Task: estimate the PBEsol result for the (110) surface of Heusler ScPd2Sn (Fm-3m) (11.5 Å film).
Answer: vacuum work function 4.0 eV

Task: estimate the PBEsol+SOC result for the (110) facet of Heusler InPd2Gd (4.8 Å slab).
Answer: vacuum work function 3.2 eV

Task: estimate the PBEsol result for the (10-10) surface of La6AlSb2 (P-62m) (14.7 Å film).
Answer: vacuum work function 2.8 eV

Q: What does r2SCAN give for the (001) facet of Cu8AuNi2 (#12) (16.5 Å slab)?
A: The vacuum work function is 4.4 eV.

Task: estimate the optB86b-vdW result for the (001) facet of Cu4YP2 (#136) (9.4 Å slab).
Answer: vacuum work function 4.2 eV

Task: estimate the r2SCAN+SOC result for the (11-20) surface of Zr3Ta2AlC2 (P3m1) (6.3 Å film).
Answer: vacuum work function 3.2 eV

Task: estimate the HSE06 result for the (110) facet of Cr2ScTe4 (#12) (11.3 Å slab).
Answer: vacuum work function 5.0 eV

Task: estimate the r2SCAN+SOC result for the (0001) facet of AuPd3Sb8 (#148) (11.3 Å slab).
Answer: vacuum work function 4.4 eV

Q: What does r2SCAN give for a (110)-oriented film of GaAuZr (≈13 Å thick, Ga → Tl substitution at the outermost Ga sites)?
A: The vacuum work function is 4.5 eV.

Q: What does SOGGA give for the (010) facet of Ni3PdPtFe5 (#38) (5.4 Å slab)?
A: The vacuum work function is 4.8 eV.

Task: estimate the HSE06 result for a (0001)-oriented film of Ni2Fe7 (thickness ≈ 7 Å, indexed as {111} in the underlying cubic cell) (remark: doubtful).
Answer: vacuum work function 3.9 eV

Q: What does HISS give for the (101) facet of Zn2Hf3 (#123) (9.5 Å slab)?
A: The vacuum work function is 4.0 eV.